Computed values

DFT-PBEsol predicts that Hf2TiMoN4 [P4mm] (remark: doubtful: it includes the strain energy of another functional's geometry) has a formation energy of -1.48 eV/atom.
SevenNet-l3i5 (machine-learned potential) predicts that Ge3Si [P3m1] has a formation energy of 0.02 eV/atom.
optB88-vdW gives Mn3SnN [P-4m2] a formation energy of -0.26 eV/atom.
DFT-PBE predicts that MgZnO2 [P3m1] has a formation energy of -2.02 eV/atom.
DFT (LDA) gives WMo [Ama2] (remark: doubtful: it includes the strain energy of another functional's geometry) a formation energy of 0.11 eV/atom.
MACE-MPA-0 (machine-learned potential) predicts that Y2GeSiO7 [Cm] has a formation energy of -3.08 eV/atom.
SevenNet-l3i5 (machine-learned potential) gives Pb7S6Se [R3m] a formation energy of -0.40 eV/atom.
vdW-DF-cx gives Mn2NiGaN [P4/mmm] a formation energy of -0.36 eV/atom.
SCAN gives WRu [P-6m2] a formation energy of 0.13 eV/atom.
r²SCAN+rVV10 predicts that TiC [P63/mmc] (remark: doubtful: it includes the strain energy of another functional's geometry) has a formation energy of -0.78 eV/atom. Measurements on TiC (NaCl type, Fm-3m) find a formation enthalpy of -185 kJ/mol (298 K).
MACE-MPA-0 (machine-learned potential) predicts that MgNiTe2 [P-4m2] has a formation energy of -0.36 eV/atom.
PBE+D3(BJ) predicts that TiSnTe4 [P2/m] has a formation energy of -0.37 eV/atom.
PET-OMat-S (machine-learned potential) gives ScCd2 [I41/amd] a formation energy of -0.19 eV/atom.
SevenNet-l3i5 (machine-learned potential) gives Hf4CN3 [Pmmm] a formation energy of -1.63 eV/atom.
DFT-r2SCAN gives KBiHf2O6 [Amm2] (started as Amm2) (remark: doubtful: it includes the strain energy of another functional's geometry) a formation energy of -2.97 eV/atom.
DFT-PBEsol predicts that GaAl3N4 [Cc] has a formation energy of -1.29 eV/atom.
DFT-PBE gives Mo6SiAs [Pm-3] a formation energy of -0.17 eV/atom.
PBE+D3(BJ) gives TaTe2 [P63/mmc] a formation energy of -0.32 eV/atom.
DFT-r2SCAN gives In3P2As [Cm] (Cm order with 50% unlike pairs) a formation energy of -0.37 eV/atom.
DFT-PBEsol predicts that VNbO4 [I-4m2] has a formation energy of -2.56 eV/atom.
DFT-PBE predicts that BaPbSn2O6 [P4/mmm] has a formation energy of -1.76 eV/atom.
DFT-PBEsol gives Ge3SSeTe [P3m1] a formation energy of -0.19 eV/atom.
PET-MAD-S 1.6 (machine-learned potential) gives GeIn2S2Te2 [Imm2] a formation energy of -0.30 eV/atom.
r²SCAN+rVV10 predicts that Pt4SSe4Te3 [Cm] (remark: doubtful: it includes the strain energy of another functional's geometry) has a formation energy of -0.41 eV/atom.
DFT-PBEsol predicts that MgCdZnO3 [Imm2] has a formation energy of -1.73 eV/atom.
rev-vdW-DF2 predicts that B6N5P [P-6m2] has a formation energy of -0.57 eV/atom.
PET-OMAD-S (machine-learned potential) predicts that Zn5Se2Te3 [C2/m] has a formation energy of -0.26 eV/atom.
MS2 predicts that In6GaAlP8 [Pm] (remark: doubtful: it includes the strain energy of another functional's geometry) has a formation energy of -0.27 eV/atom.
DFT-r2SCAN predicts that Fe3Co10Mn [P3m1] (remark: doubtful: it includes the strain energy of another functional's geometry) has a formation energy of 0.13 eV/atom.
DFT-PBEsol predicts that Cd3Ga2O6 [R3m] has a formation energy of -1.34 eV/atom.
DFT (LDA) predicts that Ag2Cu3PdSn2 [Pm] has a formation energy of -0.09 eV/atom.
DFT-PBEsol gives HfMnSi [Pnma] a formation energy of -0.74 eV/atom.